| Crystal | Space group | Functional | Result |
|---|---|---|---|
| Ga5CuPtBa | Imm2, No. 44 | r²SCAN | imaginary part of the interband dielectric function at 0.5 eV 56; imaginary part of the interband dielectric function at 0.75 eV 49; imaginary part of the interband dielectric function at 1 eV 48; imaginary part of the interband dielectric function at 1.25 eV 40; imaginary part of the interband dielectric function at 1.5 eV 30; imaginary part of the interband dielectric function at 2 eV 24 |
| Pt5IrLa6 | C2/m, No. 12 | r²SCAN | imaginary part of the interband dielectric function at 0.5 eV 3.1; imaginary part of the interband dielectric function at 0.75 eV 1.2; imaginary part of the interband dielectric function at 1 eV 1.1; imaginary part of the interband dielectric function at 1.25 eV 8.1; imaginary part of the interband dielectric function at 1.5 eV 23; imaginary part of the interband dielectric function at 2 eV 24 |
| Au3CuLa4 | Pmm2, No. 25 | r²SCAN | imaginary part of the interband dielectric function at 3 eV 6.4; imaginary part of the interband dielectric function at 5 eV 5.6 |
| CuErP2 | Pnma, No. 62 | r²SCAN | imaginary part of the interband dielectric function at 0.5 eV 11; imaginary part of the interband dielectric function at 0.75 eV 9.9; imaginary part of the interband dielectric function at 1 eV 13; imaginary part of the interband dielectric function at 1.25 eV 13; imaginary part of the interband dielectric function at 1.5 eV 15; imaginary part of the interband dielectric function at 2 eV 13 |
| AlIr2TiLa | I-4m2, No. 119 | r²SCAN | imaginary part of the interband dielectric function at 0.5 eV 56; imaginary part of the interband dielectric function at 0.75 eV 52; imaginary part of the interband dielectric function at 1 eV 34; imaginary part of the interband dielectric function at 1.25 eV 23; imaginary part of the interband dielectric function at 1.5 eV 17; imaginary part of the interband dielectric function at 2 eV 15 |
| Ga3PdSr3Ge2 | P-62m, No. 189 | r²SCAN | imaginary part of the interband dielectric function at 0.5 eV 19; imaginary part of the interband dielectric function at 0.75 eV 14; imaginary part of the interband dielectric function at 1 eV 23; imaginary part of the interband dielectric function at 1.25 eV 34; imaginary part of the interband dielectric function at 1.5 eV 32; imaginary part of the interband dielectric function at 2 eV 24 |
| AuCu2Pd2 | C2/m, No. 12 | r²SCAN | imaginary part of the interband dielectric function at 0.5 eV 52; imaginary part of the interband dielectric function at 0.75 eV 38; imaginary part of the interband dielectric function at 1 eV 36; imaginary part of the interband dielectric function at 1.25 eV 31; imaginary part of the interband dielectric function at 1.5 eV 25; imaginary part of the interband dielectric function at 2 eV 16 |
| AlNi2Mg | Fm-3m, No. 225 | r²SCAN | imaginary part of the interband dielectric function at 3 eV 9.1; imaginary part of the interband dielectric function at 5 eV 6.2 |
| Cr3Ni | Cmmm | r²SCAN | imaginary part of the interband dielectric function at 3 eV 25; imaginary part of the interband dielectric function at 5 eV 11 |
| Ru3TaZr2 | Cmmm, No. 65 | r²SCAN | imaginary part of the interband dielectric function at 3 eV 22; imaginary part of the interband dielectric function at 5 eV 15 |
| Cu2Ag3Au4 | C2/m | r²SCAN | imaginary part of the interband dielectric function at 0.5 eV 63; imaginary part of the interband dielectric function at 0.75 eV 26; imaginary part of the interband dielectric function at 1 eV 9.5; imaginary part of the interband dielectric function at 1.25 eV 4.7; imaginary part of the interband dielectric function at 1.5 eV 2.9; imaginary part of the interband dielectric function at 2 eV 3.4 |
| PdIrMg4Si2 | P-6m2, No. 187 | r²SCAN | imaginary part of the interband dielectric function at 3 eV 13; imaginary part of the interband dielectric function at 5 eV 7.5 |
| Hf3Te4 | P63/m, No. 176 | r2SCAN+rVV10 | imaginary part of the interband dielectric function at 3 eV 7.6; imaginary part of the interband dielectric function at 5 eV 9.4 |
| Cu2RhBa | R3m, No. 160 | r²SCAN | imaginary part of the interband dielectric function at 3 eV 8.8; imaginary part of the interband dielectric function at 5 eV 3.9 |
| ZnMgCa | Pbcm, No. 57 | r²SCAN | imaginary part of the interband dielectric function at 3 eV 3.9; imaginary part of the interband dielectric function at 5 eV 3.1 |
| Zr8Sc | I4/mmm, No. 139 | r²SCAN | imaginary part of the interband dielectric function at 3 eV 16; imaginary part of the interband dielectric function at 5 eV 6.3 |
| YScRuPt | F-43m | r²SCAN | imaginary part of the interband dielectric function at 0.5 eV 122; imaginary part of the interband dielectric function at 0.75 eV 67; imaginary part of the interband dielectric function at 1 eV 35; imaginary part of the interband dielectric function at 1.25 eV 21; imaginary part of the interband dielectric function at 1.5 eV 17; imaginary part of the interband dielectric function at 2 eV 9.2 |
| Pt5RhMg2 | Pbam, No. 55 | r²SCAN | imaginary part of the interband dielectric function at 3 eV 11; imaginary part of the interband dielectric function at 5 eV 4.7 |
| Al2CuFe2 | R-3m, No. 166 | r²SCAN | imaginary part of the interband dielectric function at 0.5 eV 60; imaginary part of the interband dielectric function at 0.75 eV 40; imaginary part of the interband dielectric function at 1 eV 32; imaginary part of the interband dielectric function at 1.25 eV 35; imaginary part of the interband dielectric function at 1.5 eV 30; imaginary part of the interband dielectric function at 2 eV 22 |
| Sc2Mn3Ni | P63/mmc | r²SCAN | imaginary part of the interband dielectric function at 3 eV 13; imaginary part of the interband dielectric function at 5 eV 7.3 |
| InZn8Au6 | R-3, No. 148 | r²SCAN | imaginary part of the interband dielectric function at 3 eV 12; imaginary part of the interband dielectric function at 5 eV 3.7 |
| Zn2Y2Ca | Cmcm, No. 63 | r²SCAN | imaginary part of the interband dielectric function at 0.5 eV 76; imaginary part of the interband dielectric function at 0.75 eV 47; imaginary part of the interband dielectric function at 1 eV 28; imaginary part of the interband dielectric function at 1.25 eV 19; imaginary part of the interband dielectric function at 1.5 eV 15; imaginary part of the interband dielectric function at 2 eV 14 |
| SnAu2Mg8 | Cm, No. 8 | r²SCAN | imaginary part of the interband dielectric function at 0.5 eV 80; imaginary part of the interband dielectric function at 0.75 eV 59; imaginary part of the interband dielectric function at 1 eV 38; imaginary part of the interband dielectric function at 1.25 eV 37; imaginary part of the interband dielectric function at 1.5 eV 38; imaginary part of the interband dielectric function at 2 eV 29 |
| CuPSe2 | Pnma, No. 62 | r²SCAN | imaginary part of the interband dielectric function at 3 eV 8.3; imaginary part of the interband dielectric function at 5 eV 7.9 |
| LaAgSn | Pnma | r²SCAN | imaginary part of the interband dielectric function at 0.5 eV 18; imaginary part of the interband dielectric function at 0.75 eV 21; imaginary part of the interband dielectric function at 1 eV 20; imaginary part of the interband dielectric function at 1.25 eV 26; imaginary part of the interband dielectric function at 1.5 eV 26; imaginary part of the interband dielectric function at 2 eV 19 |
| Ni8MgY3 | R3m, No. 160 | r²SCAN | imaginary part of the interband dielectric function at 0.5 eV 92; imaginary part of the interband dielectric function at 0.75 eV 73; imaginary part of the interband dielectric function at 1 eV 44; imaginary part of the interband dielectric function at 1.25 eV 34; imaginary part of the interband dielectric function at 1.5 eV 31; imaginary part of the interband dielectric function at 2 eV 19 |
| SnAu4Mg3 | Im-3m, No. 229 | r²SCAN | imaginary part of the interband dielectric function at 0.5 eV 72; imaginary part of the interband dielectric function at 0.75 eV 72; imaginary part of the interband dielectric function at 1 eV 57; imaginary part of the interband dielectric function at 1.25 eV 40; imaginary part of the interband dielectric function at 1.5 eV 24; imaginary part of the interband dielectric function at 2 eV 12 |
| Cu2HfSc | Fm-3m, No. 225 | r²SCAN | imaginary part of the interband dielectric function at 0.5 eV 72; imaginary part of the interband dielectric function at 0.75 eV 37; imaginary part of the interband dielectric function at 1 eV 23; imaginary part of the interband dielectric function at 1.25 eV 16; imaginary part of the interband dielectric function at 1.5 eV 15; imaginary part of the interband dielectric function at 2 eV 9.4 |
| Ta3Ti4HfN8 | R-3m, No. 166 | r²SCAN | imaginary part of the interband dielectric function at 3 eV 2.3; imaginary part of the interband dielectric function at 5 eV 4.4 |
| Zr2MgSc | Pmm2, No. 25 | r²SCAN | imaginary part of the interband dielectric function at 0.5 eV 74; imaginary part of the interband dielectric function at 0.75 eV 48; imaginary part of the interband dielectric function at 1 eV 40; imaginary part of the interband dielectric function at 1.25 eV 39; imaginary part of the interband dielectric function at 1.5 eV 35; imaginary part of the interband dielectric function at 2 eV 18 |
| BiPdSr | P63/mmc, No. 194 | r2SCAN+rVV10 | imaginary part of the interband dielectric function at 0.5 eV 5.6; imaginary part of the interband dielectric function at 0.75 eV 8.7; imaginary part of the interband dielectric function at 1 eV 21; imaginary part of the interband dielectric function at 1.25 eV 5.2; imaginary part of the interband dielectric function at 1.5 eV 3.1; imaginary part of the interband dielectric function at 2 eV 12 |
| SnIrV6 | Pm-3, No. 200 | r²SCAN | imaginary part of the interband dielectric function at 0.5 eV 116; imaginary part of the interband dielectric function at 0.75 eV 53; imaginary part of the interband dielectric function at 1 eV 52; imaginary part of the interband dielectric function at 1.25 eV 57; imaginary part of the interband dielectric function at 1.5 eV 45; imaginary part of the interband dielectric function at 2 eV 34 |